Calculated properties

- AlN (aluminum nitride), oxygen–carbon defect pair (O(N)–C(N)), charge -1, spin 1/2, about Cs symmetry, nucleus: N with 4 Al at 1.86 to 1.91 Å, 1.9 Å from the atom with the most spin, mean of 2 alike: DD-PBE0 on HSE06 geometries (remark: this charge is never the stable one) isotropic ¹⁴N hfcc 28.1 MHz, axial part b of the ¹⁴N hyperfine interaction (A∥ = a_iso + 2b) 1.80 MHz, quadrupolar coupling constant C_Q for nitrogen-14 0.27 MHz, atomic spin population (Voronoi partitioning) 0.053 electrons
- (0001) face of wurtzite-structure ZnO after hydroxylation, carrying 5.6 OH bridges per nm², C atom (bonded to 3 H and C) of intact adsorbed EtSH, coverage 0.92 per nm²: r2SCAN+rVV10 (remark: the slab has an unscreened polarization field; at best metastable, as a reacted form is lower; a bond of the surface opens) C-H bond distance 1.09 Å, bond distance R(C–C) 1.51 Å, height h above the top non-H atom of the adsorbate-free slab 1.9 Å
- oxidation of the Si-H bond of SiH2(GeH3)-H (SiGe cluster model) by H2O2(aq) with F⁻(aq), 3 further explicit waters, etchant at 1 mol/L, its parts already together, multistep oxidation: ωB97M-V/C-PCM//B3LYP-D4 (remark: this method missed its lab check; the change with temperature is unreliable) log10 of the reaction rate per bond in 1/s from the Eyring equation at 80 °C with the preassociated etchant complex at 1 M -6.5
- rutile titania, substitutional tantalum on the titanium site, charge 0, spin 1/2, about C2v symmetry, nucleus: Ti with 6 O at 2.00 to 2.03 Å, with the most spin: hybrid DFT (HSE06) (remark: the defect's images may have set the spin's place) atomic spin population (Voronoi partitioning) 0.708 electrons, atomic s spin population ρ_s (PAW sphere) 0.007 electrons, p contribution to the site's PAW-sphere spin magnetisation 0.006 electrons, d-orbital spin population in the atom's PAW sphere 0.688 electrons
- shorted Hf0.5Zr0.5O2-based FeCAP (Pca21 phase, (111) orientation) with Pt(111) electrodes, 6 cation planes thick, ordered alloy, fcc Pt strained to fit the film, abrupt single-domain model, polarization counted from cubic fluorite, with 1/2 O removed and 1/2 N added for each outermost cation at its top interface, polarized toward the top interface: r2SCAN+rVV10 (remark: not checked against measurements) average out-of-plane polar displacement of cations relative to anions in the bulk 0.17 Å
- Mo/o-Hf0.5Zr0.5O2/Mo stack in short circuit ((001)-oriented Pca2_1 film, (110)-oriented metal), 8 cation planes thick, ordered alloy, bcc Mo strained to fit the film, abrupt single-domain model, polarization counted from cubic fluorite, with W in place of the metal of the electrode's first plane at its top interface, polarized toward the top interface: RPBE on r2SCAN+rVV10 geometries (remark: not checked against measurements) shift in the top-interface electron SBH from the unmodified interface's 0.47 eV
- amorphous gallium zinc oxide with an atomic Ga:Zn ratio of 1:2, O atom (neighbours Ga at 1.86 Å (which has 4 O), Ga at 1.89 Å (3 O), Zn at 1.91 Å (3 O); 2.85 Å from the defect) at an O vacancy with one H 3.8 Å away (charge -1; as H on metal; the missing O was bonded to 2 Ga and 1 Zn; the metals nearest to the vacant site are Zn at 1.7 Å, Ga at 1.8 Å, Zn at 2.1 Å, Zn at 2.4 Å and Zn at 2.8 Å): LAK on r2SCAN geometries (remark: such values missed their lab check; a learned potential made the glass; metals trap two of the electrons, and in HSE06 such forms are almost never as stable as charge +1) C_Q (e²qQ/h) of ¹⁷O 3.81 MHz, EFG asymmetry parameter η 0.71
- GaN(10-10) surface passivated with one fluorine atom on every top-layer gallium and one hydrogen atom on every top-layer nitrogen, etch step *Ga + *NH + HF(g) + HF(g) → *Ga-F + *NH-H + HF(g) (HF splitting its H-F bond over Ga and NH, with a second HF as the proton's relay), 0.99 nm² cell: r2SCAN+rVV10 position of the slab's highest filled level prior to reaction, with the vacuum level set to zero -8.09 eV, pre-reaction lowest unoccupied energy level of the slab with respect to vacuum -5.20 eV
- the aqueous oxidation of the Ge-Ge bond of Ge(OGeH3)2(GeH3)-GeH3 (a cluster model of germanium under its native oxide) by peracetic acid, 3 further explicit waters, etchant at 1 mol/L, multistep oxidation: ωB97M-V/SMD//B3LYP-D4 (remark: this method missed its lab check; the change with temperature is unreliable; probably too high, as this functional overestimates saddles with a long O-O bond; ωB97M-V's barriers for Ge and SiGe are far above those from measured etch rates) Δ‡G at 80 °C (greatest increase from the reactants or any preceding local minimum) 108.0 kJ mol⁻¹, log10 of the Eyring rate constant per bond (s⁻¹) at 80 °C and 1 M etchant -3.1
- wet-etch step in which HCl in water breaks the Al-N bond of the AlN cluster model AlCl2(H2O)-NH2, 3 further explicit waters, etchant at 1 mol/L, its parts already together, a path on which the metal first binds the new group: DLPNO-CCSD(T)/CBS//B3LYP-D4 plus ωB97M-V/SMD solvation (remark: this method missed its lab check; the metal has fewer neighbors than in many solids, so may react far more easily than its film; the metal may hold too few waters; ωB97M-V's barriers on metals are below measured ones) Δ‡G at 25 °C (greatest increase from the reactants or any preceding local minimum) 83.6 kJ mol⁻¹, log10 of the reaction rate per bond in 1/s from the Eyring equation at 25 °C with the preassociated etchant complex at 1 M -1.9
- amorphous indium zinc oxide with an atomic In:Zn ratio of 1:5, O atom (of a hydroxyl; neighbours Zn at 2.01 Å (which has 4 O), Zn at 2.10 Å (4 O), In at 2.15 Å (5 O); H at 0.997 Å; 1.0 Å from the defect) at interstitial H (charge +1; as a hydroxyl; nearest metals Zn at 2.4 Å, Zn at 2.4 Å, Zn at 2.5 Å, Zn at 2.6 Å and Zn at 2.7 Å): LAK ΔSCF on r2SCAN geometries (remark: a learned potential made the glass; includes a lasting rearrangement of the glass; without the cell's charged background, about 0.2 eV higher per unit of positive charge) XPS chemical shift ΔE_b of the O 1s level relative to its mean in the defect-free film 1.77 eV
- amorphous InGaZnO4 with 6.9 OH per nm², band of the Al-O stretch of O bonded to Al, C and Ga (mixed with the skeletal bend at O bonded to Al, C and Ga; one mode per cell) at the reacting site after the step O-AlMe(OiPr)* + H2O → O-Al(OH)(OiPr)* + CH4 (earlier: AlMe2(OiPr) monomer binds at O-H and loses Me as CH4), 1.2 nm² cell: DFT-PBEsol (remark: one small patch, and a learned potential made the glass; the product may have lower forms) average interatomic distance in the bonds that stretch 1.840 Å
- aqueous conversion of [Ba(C6H6O7)(H2O)8] (distorted bicapped square antiprismatic, singlet, ligand bound by 1 alcohol OH and 1 carboxyl O, protonated at carboxyl O and coordinated alcohol O) to [Ba(C6H6O7)(H2O)7] (capped square antiprismatic, singlet, ligand bound by 2 carboxyl O, protonated at alcohol O and carboxyl O), balanced by liquid water; ligand, in any protonation state: citrate: PBE0-D3(BJ)/SMD//B3LYP-D4 with no outer waters (remark: not checked against measurements) standard Gibbs free energy change at 25 °C -24.9 kJ mol⁻¹
- aqueous cleavage of the In-O bond of In(OH)2(H2O)-OZn(OH)(H2O)2 (a cluster model of an oxide of In, Ga, Zn or Sn, such as IGZO or ITO) by oxalic acid, 3 further explicit waters, etchant at 1 mol/L, a path on which the metal first binds the new group: B3LYP-D4/C-PCM (remark: this method missed its lab check; the metal has fewer neighbors than in many solids, so may react far more easily than its film; the metal may hold too few waters; ωB97M-V's barriers on metals are below measured ones; forms with a further bridge, which can be much lower, were left out) Gibbs energy change at 25 °C on going from the structure at the foot of the ωB97M-V barrier to the one at its top 46.1 kJ mol⁻¹
- hydroxylated α-Al2O3(0001), with 15.3 bridging OH per nm², O atom (in a molecule with no bond to the surface; bonded to H and C; donating an H bond to O) of intact adsorbed tBuCOOH, coverage 0.73 per nm²: PBEsol ΔSCF on r2SCAN+rVV10 geometries (remark: not checked against measurements) core-level O 1s binding-energy shift (relative to O bonded to H and C in gaseous tBuCOOH) -2.48 eV
- cubic indium(III) oxide, tungsten–aluminum defect pair (W(In)–Al(In)), charge +3, C1 symmetry, further mode above the host's phonon bands: the highest of 3, largest on an O with 1 W, 2 In, 4 O and 1 Al as neighbours: DFT (r2SCAN) harmonic frequency 795 cm⁻¹
- selenium-doped GaAlAs2 (P-4m2) containing 3.4×10²⁰ cm⁻³ of substitutional Se_As (1.56% of that sublattice), ordered alloy, periodic array of neutral dopants, at the undoped r2SCAN lattice, no spin-orbit coupling: TASK on r2SCAN geometries (remark: the same calculation in HSE06 missed its lab check) calculated E_g(doped) − E_g(undoped), taken between host-like band edges -0.018 eV
- baddeleyite (zirconium dioxide), hydrogen–silicon defect pair (H(i)–Si(Zr)), charge 0, spin 1/2, about C1 symmetry, nucleus: Si with 3 O at 1.63 to 1.66 Å and 1 Zr at 2.87 Å, part of the defect and with the most spin: r2SCAN on HSE06 geometries (remark: this charge is never the stable one) atomic spin population (Voronoi partitioning) 0.387 electrons
- a-InGaZnO (In:Ga:Zn = 2:1:3), In atom (with a share of the trapped electrons; neighbours O at 2.07 and 2.07 Å; nearest metal Zn at 2.67 Å; 3.11 Å from the defect) at interstitial H (charge -1; as a hydroxyl; nearest metals Ga at 2.3 Å, In at 2.7 Å, Zn at 2.7 Å, In at 2.9 Å and In at 3.0 Å): r2SCAN ΔSCF (remark: not checked against measurements; a learned potential made the glass; the structure isn't a minimum in HSE06; it may ionize in a larger cell; metals trap two of the electrons, and in HSE06 such forms are almost never as stable as charge +1; without the cell's charged background, about 0.2 eV higher per unit of positive charge) XPS chemical shift ΔE_b of the In 3d level relative to its mean in the defect-free film -0.60 eV
- clean NiAl(110), ordered monolayer of the amine C12H27N (R-NH2 → RNH2*, R = dodecyl): BEEF-vdW on rev-vdW-DF2 geometries (remark: this kind of calculation missed its lab check) grafting density σ with the lower energy per molecule (tested at 3.46 and 4.33) 4.33 molecules/nm²
- bare θ-TaN(0001), ending in Ta, Si atom (in C2H6Si; bonded to 2 C, and to 3 Ta of the surface) of reacted SiMe3Cl (split into C2H6Si (on Ta), CH3 (on Ta) and Cl (on Ta)), coverage 1.12 per nm²: RPBE ΔSCF on r2SCAN+rVV10 geometries (remark: not checked against measurements; the surface is metastable, as it has a lower form; other products may be lower) Si 2p3/2 core-level shift relative to Si bonded to 3 C and Cl in gas-phase SiMe3Cl (adsorbate-free surface's work function added) -2.47 eV
- the reaction HN(CH3)2* → N(CH3)2* + H* on Al/Cu-terminated θ-CuAl2(101): rev-vdW-DF2 (remark: this method missed its lab check) activation energy (E_a) relative to the adsorbed reactant state 1.06 eV, saddle-point energy with respect to the gaseous reactant -0.07 eV
- H_i in a-In-Ga-Zn-O (In:Ga:Zn = 2:2:1), 168-atom sample no. 3: HSE06 (relaxed in HSE06) + transition-state theory with r2SCAN prefactors (remark: a learned potential made the glass; the activation energy is too high, to judge by measurements) log10 D (cm²/s) at 100 °C, E_F at the CBM, with trapping in charge state -1 -18.3, log10 D (cm²/s) at 200 °C, E_F at the CBM, with trapping in charge state -1 -14.8
- ordered Hf0.5Zr0.5O2 (#7), nitrogen–gallium defect pair (N(O)–Ga(Hf)), polar orthorhombic phase, Hf and Zr in alternate (001) planes, charge +3, spin 1/2, on the O site with 1 Hf and 2 Zr at a mean 2.11 Å, about C1 symmetry, nucleus: Zr with 7 O at 2.03 to 2.36 Å, 3.31 Å from the atom with the most spin: r2SCAN on HSE06 geometries (remark: the isotropic part is numerically unsure by about 3 MHz; the isotropic part lacks core polarization; in a test radical the isotropic part was over 25% off the all-electron value) ⁹¹Zr isotropic hyperfine coupling constant -12.6 MHz
- m-HfO2(-111) surface, adsorbate-free, reaction SiH4 → SiH3* + H* (dissociative adsorption), 1.31 nm² cell: transition-state theory on r2SCAN+rVV10 (remark: this method missed its lab check on barriers; a higher saddle may lie on the way) log10 k for the surface reaction of the adsorbed reactant (k in s⁻¹, 100 °C) 11.1, log10 k for the surface reaction of the adsorbed reactant (k in s⁻¹, 200 °C) 11.6, log10 k for the surface reaction of the adsorbed reactant (k in s⁻¹, 300 °C) 11.9, log10 k for the surface reaction of the adsorbed reactant (k in s⁻¹, 400 °C) 12.2
- dissociation of adsorbed CH3CH(CH3)OH into adsorbed CH3CH(CH3)O and H on Mo(110) at an EtCp precoverage of 2.3 nm⁻², 1.75 nm² cell: r2SCAN+rVV10//rev-vdW-DF2 (remark: the same calculation in rev-vdW-DF2 missed its lab check on clean surfaces' barriers) activation energy (E_a) relative to the adsorbed reactant state 0.30 eV
- one-OH-one-H-per-dimer Si(100)-(2×1) with all OH on the same side of the row, etch step (*Si)2(*SiH)Si(OH) + HBr(g) → (*Si)2SiBr(OH) + *SiH2 (HBr breaking the Si-Si dimer bond), 1.18 nm² cell: r2SCAN+rVV10 (remark: not checked against measurements; a proton is already shared or passed in the adsorbed state; the surface is metastable, as it has a lower form) initial-state adsorption energy E_ads (negative values indicate binding) -0.51 eV
- Mg on Ru's site in amorphous Ru50Zr50, mean over sites: DFT (r2SCAN) (remark: not checked against measurements; a learned potential made the glass; some hops differ from the host atom's; sites were chosen for an easy hop of the host's atom) dopant–vacancy pair binding energy, adjacent Ru vacancy, positive if attractive -0.13 eV
- In substituting for Hf near the a-HfO2/a-InGa3Zn2O8 interface, 1.5 Å into the amorphous HfO2 from interface 1, at a site bonded to 5 O: TASK (remark: one site in one model; one charge is only metastable; the glass itself may hold the carrier; the same calculation in HSE06 missed its lab check) 0/-1 CTL referenced to the VBM of amorphous InGa3Zn2O8 0.10 eV
- HCOOH adsorbed on CH2CHCHCH2-precovered Ru(0001) with 2.0 CH2CHCHCH2 per nm², 1.02 nm² cell: rev-vdW-DF2 net QTAIM charge on the adsorbate -0.14 e, adsorption-induced work function change -0.31 eV, ω_max of the adsorbate (harmonic) 2964 cm⁻¹
- fifth intermediate in the aqueous cleavage of the Si-N bond of Si(NH2)2(OH)-N(SiH3)2 (a cluster model of silicon nitride) by two HF, 3 further explicit waters, etchant at 1 mol/L, its parts already together, associative path; at this point: adduct: ωB97M-V/SMD//B3LYP-D4 Wiberg bond index (WBI) for the Si-N bond to the departing group 0.37, intrinsic atomic orbital partial charge on the central silicon atom 1.83 e, IAO charge q(N) of the leaving atom -1.08 e
- hydrogen-covered Si(001) (2×1 reconstruction, lateral strain −1.5%), neutral In atom on Si's site, 2.29 nm² cell: r2SCAN+rVV10 change in the cell's outward dipole (with In in the top atomic layer, from the slab with In in the ninth atomic layer) -0.15 e Å, change in the cell's outward dipole (with In in the second atomic layer, from the slab with In in the ninth atomic layer) -0.03 e Å, change in the cell's outward dipole (with In in the third atomic layer (between the dimer rows), from the slab with In in the ninth atomic layer) -0.10 e Å, change in the cell's outward dipole (with In in the third atomic layer (under a dimer row), from the slab with In in the ninth atomic layer) -0.18 e Å, change in the cell's outward dipole (with In in the fourth atomic layer (between the dimer rows), from the slab with In in the ninth atomic layer) 0.05 e Å, change in the cell's outward dipole (with In in the fourth atomic layer (under a dimer row), from the slab with In in the ninth atomic layer) -0.05 e Å